First-principles data

| crystal | symmetry | case | functional | remark | result |
|---|---|---|---|---|---|
| Ba2O | #129 | - | PBEsol+D3(BJ) | - | density of states within about 0.2 eV of the Fermi energy 0.769 states/eV per atom |
| ordered Hf2In0.5Al0.5 | #187 | - | DFT (r2SCAN) | - | density of states within about 0.2 eV of the Fermi energy 0.901 states/eV per atom |
| ordered Sn0.5Ge0.125Si0.375 | #160 | +6.75% [1-100]/[0001] shear strain | DFT (PBEsol) | - | density of states within about 0.2 eV of the Fermi energy 0.234 states/eV per atom; strain energy 9.800 meV per atom; stress in shear 1.729 GPa |
| Ge3C | #186 | - | GFN1-xTB (tight binding) | - | density of states within about 0.2 eV of the Fermi energy 0.134 states/eV per atom; Voigt–Reuss–Hill shear modulus 31.25 GPa; VRH-averaged elastic modulus E 84.50 GPa; elastic stiffness constant C11 124.2 GPa; elastic stiffness constant C12 87.05 GPa; elastic stiffness constant C13 58.72 GPa |
| TaMoSSe3 | P3m1 | - | v2-sregTM | - | density of states within about 0.2 eV of the Fermi energy 0.443 states/eV per atom |
| Zr2Co | I4/mcm | - | LDA (VWN) | - | density of states within about 0.2 eV of the Fermi energy 1.165 states/eV per atom |
| In3AlAs3Bi | R3m | - | MS0 | - | density of states within about 0.2 eV of the Fermi energy 0.066 states/eV per atom |
| Ir5Pt3 | #123 | keeping the Ir5Rh3 lattice | hybrid DFT (HSE06) | - | density of states within about 0.2 eV of the Fermi energy 0.911 states/eV per atom |
| Ti3S2Te4 | #156 | pressure: 4 GPa | HISS | - | density of states within about 0.2 eV of the Fermi energy 0.225 states/eV per atom |
| Na3VH6 | R-3 | on the lattice of Na3CrH6 | hybrid DFT (HSE06) | doubtful: the run may have ended in a false, metastable or unconverged electronic or spin state | density of states within about 0.2 eV of the Fermi energy 0.445 states/eV per atom; spin polarization near the Fermi level 100 % |
| Nb3Au | #223 | ε_biax = +3% in the (111) plane, all other strains zero | HISS | - | density of states within about 0.2 eV of the Fermi energy 1.069 states/eV per atom; strain energy 40.47 meV per atom; mean in-plane stress σ∥ (positive = tensile) 11.63 GPa |
| B20 AuBe | - | - | SG4 | doubtful: the k-mesh, or the interpolation on it, may be too coarse | density of states within about 0.2 eV of the Fermi energy 0.232 states/eV per atom |
| Hf2ScN | #194 | - | DFT-LDA | - | density of states within about 0.2 eV of the Fermi energy 1.037 states/eV per atom |
| MnCoPtAl | #216 | - | r2SCAN+rVV10 | - | density of states within about 0.2 eV of the Fermi energy 0.208 states/eV per atom; average electron speed at the Fermi level 7.908 10⁵ m/s; spin polarization near the Fermi level 75.72 %; largest atomic spin magnetic moment 3.629 μB |
| WC-type HfS | #187 | biaxially strained by +1.2% in the (11-20) plane | MS2 | - | density of states within about 0.2 eV of the Fermi energy 0.057 states/eV per atom; strain energy 4.127 meV per atom; mean in-plane stress σ∥ (positive = tensile) 3.667 GPa |
| Sn2PbSi5 | #111 | - | PBEsol+SOC | - | density of states within about 0.2 eV of the Fermi energy 0.027 states/eV per atom |